Computed values

RuBi2CaO6 [R3] was studied in r²SCAN, where its unit-cell parameter a equals 5.783 Å and its cell parameter along the c axis equals 14.53 Å.